Formula  Symmetry  Method  Result
rhombohedral Br₆GaIn₂La  R3  r²SCAN+rVV10  number of 5d electrons per lanthanum atom in filled states 1.6; number of 4f electrons per lanthanum atom in filled states 0.2; normalized first moment of the occupied La 4f projected density of states about the VBM -1.74 eV; number of 5s electrons per indium atom in filled states 1.9; normalized first moment of the occupied In 5s projected density of states about the VBM -2.28 eV; number of 5p electrons per indium atom in filled states 0.8
tetragonal Bi₂RhTi₄  I4/mcm  r2SCAN  mean net atomic charge of Ti from Bader analysis 1.12 e; mean net atomic charge of Rh from Bader analysis -1.97 e; mean net atomic charge of Bi from Bader analysis -1.25 e